Computed values

Calculations on Ni(PF<sub>3</sub>)<sub>3</sub>* on Al-terminated Ni<sub>2</sub>Al<sub>3</sub>(10-11) with rev-vdW-DF2 (remark: some starts fell apart, so it may be short-lived) yield a nearest surface Al distance from adsorbate Ni of 2.58 Å, a nearest surface Al distance from adsorbate F of 2.10 Å, a longest Ni-P bond length in the adsorbate of 2.08 Å and a longest F-P bond length in the adsorbate of 1.71 Å.

Calculations on Ni(iPr-amd) adsorbed on Al-terminated NiAl(100) (iPr-amd: N,N'-diisopropylacetamidinate) with rev-vdW-DF2 yield a nearest surface Al distance from adsorbate Ni of 2.36 Å, a nearest-neighbour distance from adsorbate Ni to surface Ni of 2.72 Å, a nearest surface Al distance from adsorbate C of 2.18 Å, a nearest surface Al distance from adsorbate N of 1.96 Å, a r(C–C) within the adsorbate of 1.53 Å and an adsorbate Ni–N bond length of 2.07 Å.